Sr₃Nb₂O₇(103) (I4/mmm, No. 139), a half-occupied layer of O termination above Sr
functional: r²SCAN
outer atoms move out from slab middle (O): -0.10 Å

wurtzite HgSe(213̄0) (P6₃mc, No. 186), HgSe termination above HgSe
functional: r²SCAN+rVV10
outer atoms move out from slab middle (Hg): -0.98 Å
outer atoms move out from slab middle (Se): 0.32 Å

CaCo2Si2 (I4/mmm), (101) surface, ending in half a plane of Ca over Co
functional: r²SCAN
outer atoms move out from slab middle (Ca): -0.07 Å

K₃Pt₂O₄(110) (Cmcm, No. 63), 2 K termination above KO₂
functional: r²SCAN
outer atoms move out from slab middle (K): -0.10 Å

InNb₃S₆(0001) (P6₃/mcm, No. 193), a half-occupied layer of In termination above 3 S
functional: r²SCAN
outer atoms move out from slab middle (In): 0.02 Å

Cs₂RbCo(CN)₆(010) (P2₁/c, No. 14), N (out of CN₂) termination above CN (out of CN₂), C, Cs, N, C, RbCo, C, N, Cs, C, CN₂, CN₂ and C
functional: r²SCAN
outer atoms move out from slab middle (N): -0.21 Å

Fe₃Al₂B₂(100) (P2/m, No. 10), Al termination above Fe and FeAlB
functional: r²SCAN
outer atoms move out from slab middle (Al): -0.11 Å

V(PO₄)F(110) (C2/c, No. 15), a half-occupied layer of V termination above O
functional: r²SCAN+U
outer atoms move out from slab middle (V): -1.65 Å

CaSb2 (P21/m), (10-1) surface, ending in Ca over Sb
functional: r²SCAN+rVV10
outer atoms move out from slab middle (Ca): -0.25 Å

wurtz-stannite Cu₂CdSiS₄(110), CdS termination above CuS
functional: r²SCAN
outer atoms move out from slab middle (S): 0.08 Å
outer atoms move out from slab middle (Cd): -0.59 Å

Y₆As₃PSe₂(001) (C2/m, No. 12), a half-occupied layer of As termination above Y and Se
functional: r²SCAN
outer atoms move out from slab middle (As): -0.05 Å

orthorhombic GeS(100), Ge termination above S
functional: r²SCAN+rVV10
outer atoms move out from slab middle (Ge): -0.04 Å

Al₄Cr₂O₉(011̄1) (P3̄c1, No. 165), a half-occupied layer of O termination above Al, a half-occupied layer of O and O
functional: r²SCAN+U
outer atoms move out from slab middle (O): -0.04 Å

C₁₂H₁₆CaK₂N₁₂O₁₆(221̄) (C2/m, No. 12), HO (out of HON) termination above H (out of C₂H₂ON), CN (out of CHN), HO₂, a half-occupied layer of K₂C₂, HON, H (out of CHN), C₂HON (out of C₂H₂ON), N (out of HON) and CHON
functional: r²SCAN+rVV10
outer atoms move out from slab middle (O): -0.27 Å
outer atoms move out from slab middle (H): 0.08 Å

Ba6Bi3O (Cmc21), (010) surface, ending in 2 Ba over Ba and 2 Bi
functional: r²SCAN+rVV10
outer atoms move out from slab middle (Ba): 0.09 Å

Na₂Sn(OH)₆(101̄1) (R3̄, No. 148), OH termination above Na
functional: r²SCAN+rVV10
outer atoms move out from slab middle (O): -0.06 Å
outer atoms move out from slab middle (H): 0.49 Å